Computed values

r2SCANh predicts that Mg2ZnN2 (space group P-3m1) has an atomic volume of 11 A^3/atom.